Simulation summary

crystal	case	functional	remark	barrier to migrate 10 Å from its lowest site [eV]
an extra Al atom in amorphous SiO2 of low density	charge +1, mean over cells	r2SCAN	not checked against measurements; the glass is a bond-switching model; an electronic state is unsure	2.44
Sc interstitial in a-InGaZnO4	in charge state +3, mean value across supercells	r2SCAN+rVV10 on r2SCAN geometries	not checked against measurements; a learned potential made the glass; a lower path may be missing	3.09
an extra Ru atom in amorphous Zr2Al2O7	charge 0, mean over cells	DD-PBE0 on r2SCAN geometries	not checked against measurements; a learned potential made the glass	2.59
Ru interstitial in a-Y2Si2O7	in charge state 0, mean value across supercells	PBEsol on r2SCAN geometries	not checked against measurements; a learned potential made the glass; a saddle is unconfirmed	2.55
Al interstitial in a-Na2Si2O5	in charge state +3, mean value across supercells	DD-PBE0 on r2SCAN geometries	not checked against measurements; a learned potential made the glass; a lower path may be missing	4.05
Zn interstitial in a-In2O3	in charge state +2, mean value across supercells	HSE06 on r2SCAN geometries	not checked against measurements; a learned potential made the glass; a lower path may be missing	1.92
one extra Ru atom in carbon-doped silicon oxide (SiCOH) with a 1:3 methyl-to-Si ratio	in charge state +1, mean value across supercells	HSE06 on r2SCAN geometries	not checked against measurements; the glass is a bond-switching model	0.59
In dissolved interstitially in a-Si:H with 10% H	in charge state +1, mean value across supercells	HSE06 on r2SCAN geometries	not checked against measurements; a learned potential made the glass; an electronic state is unsure; a lower path may be missing; a saddle is unconfirmed; may be too low, as a lower state was found	2.70
an extra Mo atom in fluorosilicate glass (SiOF) with 7% F	charge 0, mean over cells	PBEsol on r2SCAN geometries	not checked against measurements; the glass is a bond-switching model; a saddle is unconfirmed	2.29
an extra V atom in amorphous SiO2	charge +1, mean over cells	r2SCAN	this method missed its lab check; a learned potential made the glass	0.80
an extra Na atom in organosilicate glass (SiCOH) with one methyl group to each Si	charge +1, mean over cells	HSE06 on r2SCAN geometries	not checked against measurements; the glass is a bond-switching model	0.75
K interstitial in a-La2Si2O7	in charge state +1, mean value across supercells	r2SCAN	not checked against measurements; a learned potential made the glass	2.11
an extra Li atom in amorphous Ga2O3	charge +1, mean over cells	r2SCAN+rVV10 on r2SCAN geometries	not checked against measurements; a learned potential made the glass	1.86
Cu interstitial in a-HfO2	in charge state 0, mean value across supercells	r2SCAN	not checked against measurements; a learned potential made the glass; charge or spin leaves the guest in some cells; a lower path may be missing; a saddle is unconfirmed; an electronic state is unsure	1.93
additional Ga atom in organosilicate glass (SiCOH) with a 25% fraction of CH2 bridging groups	in charge state +1, mean value across supercells	r2SCAN	not checked against measurements; the glass is a bond-switching model	0.72
interstitial Li atom in densified a-SiO2	in charge state 0, mean value across supercells	PBEsol on r2SCAN geometries	not checked against measurements; the glass is a bond-switching model; charge or spin leaves the guest in some cells	0.84
added Sn atom in a-SiCN:H (H content 39 at.%)	in charge state 0, mean value across supercells	r2SCAN+rVV10 on r2SCAN geometries	not checked against measurements; the glass is a bond-switching model; a lower path may be missing; an electronic state is unsure	2.66
Cu interstitial in a-La2O3	in charge state +1, mean value across supercells	r2SCAN	not checked against measurements; a learned potential made the glass; a lower path may be missing	2.51
Al interstitial in a-AlN	in charge state 0, mean value across supercells	PBEsol on r2SCAN geometries	not checked against measurements; a learned potential made the glass; charge or spin leaves the guest in some cells; an electronic state is unsure; a lower path may be missing	3.29
Na interstitial in a-Nb2O5	in charge state +1, mean value across supercells	HSE06 on r2SCAN geometries	not checked against measurements; a learned potential made the glass	1.35
K interstitial in a-SiBCN with 8% H	in charge state +1, mean value across supercells	r2SCAN	not checked against measurements; the glass is a bond-switching model; the guest binds to a flaw of the glass in some cells	1.49
Ru interstitial in a-AlN	in charge state 0, mean value across supercells	HSE06 on r2SCAN geometries	not checked against measurements; a learned potential made the glass; charge or spin leaves the guest in some cells	3.31
an extra La atom in hydrogenated amorphous silicon, with 10% H	charge +1, mean over cells	DD-PBE0 on r2SCAN geometries	not checked against measurements; a learned potential made the glass; a saddle is unconfirmed; a lower path may be missing; may be too low, as a lower state was found	2.56
interstitial Ge impurity in carbon-doped silicon oxide (SiCOH) with 2 CH3 per 3 Si	in charge state 0, mean value across supercells	DD-PBE0 on r2SCAN geometries	not checked against measurements; the glass is a bond-switching model; an electronic state is unsure	2.88